DFT results

At the r2SCAN level, Ca3Zn4Si4 (calcium zinc silicide) (Immm) shows an energy of formation of -0.45 eV per atom.